BeBCN3 (P21/m) / r²SCAN / volume: 9 Å³/atom
Be11La2Ni6 (R-3m, #166) / r²SCAN / volume: 11 Å³/atom
Hg2IO (P2/m, #10) / r2SCAN+D4 / density: 8.50 g/cm³ / energy above competing phases: 10 meV/atom
B6Pt3Sc8 (Cmmm, #65) / r²SCAN / net magnetic moment: 0.0 μB/atom